Calculated properties

Q: What does r2SCAN meta-GGA give for the neutral point defect Ar_i in Sc2AsSe (P4/mmm, #123) (simulation box of 32 atoms)?
A: The maximum change in position of a host atom is 0.440 Å.

Task: estimate the r2SCAN meta-GGA result for the neutral point defect As_i in CrAsSe (Pca2_1, #29) (simulation box of 24 atoms).
Answer: maximum change in position of a host atom 1.748 Å

Task: estimate the r2SCAN meta-GGA result for the neutral point defect S_i in BaSi2 (P6/mmm, #191) (simulation box of 36 atoms).
Answer: maximum change in position of a host atom 0.384 Å

Task: estimate the r2SCAN meta-GGA result for the neutral point defect V_Se (next to 2 Te) in BaTeSe (Imm2, #44) (simulation box of 36 atoms).
Answer: maximum change in position of a host atom 0.426 Å

Q: What does r2SCAN meta-GGA give for the neutral point defect Cu_i in SnAlCuSe4 (Imma, #74) (simulation box of 28 atoms)?
A: The maximum change in position of a host atom is 0.089 Å.

Task: estimate the r2SCAN meta-GGA result for the neutral point defect Sc_i in Sc4GeSe3 (I4/mmm, #139) (simulation box of 32 atoms).
Answer: maximum change in position of a host atom 1.047 Å

Q: What does r2SCAN meta-GGA give for a neutral As vacancy (site 3 of 6) in Ga5BAs6 (Cm) (72-atom cell)?
A: The maximum change in position of a host atom is 0.757 Å.

Q: What does DFT (PBEsol) give for the neutral point defect Bi_i in Bi2Sn6Pd (P31m, #157) (simulation box of 27 atoms)?
A: The maximum change in position of a host atom is 1.268 Å.

Q: What does HSE06 hybrid DFT give for the neutral point defect Pd_i in PdLi2TeO6 (R3, #146) (simulation box of 40 atoms)?
A: The maximum change in position of a host atom is 0.305 Å.

Task: estimate the r2SCAN meta-GGA result for the neutral point defect Y_i in Y8Ge3PS4 (R-3m, #166) (simulation box of 32 atoms).
Answer: maximum change in position of a host atom 0.465 Å

Q: What does r2SCAN meta-GGA give for the neutral point defect C_i in AlMoTa2N2 (P4/nmm, #129) (simulation box of 48 atoms)?
A: The maximum change in position of a host atom is 0.310 Å.

Q: What does DFT (PBEsol) give for the neutral point defect O_i in SnNb6S8 (P-3, #147) (simulation box of 30 atoms)?
A: The maximum change in position of a host atom is 0.480 Å.

Task: estimate the r2SCAN meta-GGA result for the neutral point defect B_i in InAg3La3 (P-1, #2) (simulation box of 28 atoms).
Answer: maximum change in position of a host atom 0.254 Å

Q: What does DFT (PBEsol) give for the neutral point defect H_i in HfCs2BrI5 (I4mm, #107) (simulation box of 36 atoms)?
A: The maximum change in position of a host atom is 0.217 Å.

Q: What does r2SCAN meta-GGA give for the neutral point defect F_i in ZrV2MgO6 (R3, #146) (simulation box of 40 atoms)?
A: The maximum change in position of a host atom is 0.225 Å.

Q: What does r2SCAN+D3(BJ) give for the neutral point defect O_i in Sn2S3Te (P1, #1) (simulation box of 24 atoms)?
A: The maximum change in position of a host atom is 0.574 Å.

Q: What does r2SCAN meta-GGA give for the neutral point defect B_i in AgPd2Sc2 (P4/mbm, #127) (simulation box of 30 atoms)?
A: The maximum change in position of a host atom is 2.190 Å.

Task: estimate the r2SCAN+D3(BJ) result for the neutral point defect Ti_i in Pt4TiSe5Te5 (P3m1, #156) (simulation box of 45 atoms).
Answer: maximum change in position of a host atom 2.625 Å

Q: What does r2SCAN meta-GGA give for the neutral point defect H_i in HgCd2Te3 (P3m1, #156) (simulation box of 36 atoms)?
A: The maximum change in position of a host atom is 0.544 Å.

Q: What does DFT (PBEsol) give for the neutral point defect F_i in CrIrTlO6 (P312, #149) (simulation box of 27 atoms)?
A: The maximum change in position of a host atom is 0.183 Å.

Task: estimate the DFT (PBEsol) result for the neutral point defect O_i in InMn2CuSe4 (I-42m, #121) (simulation box of 32 atoms).
Answer: maximum change in position of a host atom 0.543 Å

Q: What does DFT (PBEsol) give for the neutral point defect Ag_i in Ag7Pd2Ba3 (C2/m, #12) (simulation box of 36 atoms)?
A: The maximum change in position of a host atom is 3.421 Å.

Q: What does r2SCAN meta-GGA give for a neutral Cu interstitial in KMnSbCl6 (P312) (27-atom cell)?
A: The maximum change in position of a host atom is 1.596 Å.

Q: What does r2SCAN meta-GGA give for the neutral point defect H_i in Al5RuTaTi (P4/mmm, #123) (simulation box of 32 atoms)?
A: The maximum change in position of a host atom is 0.105 Å.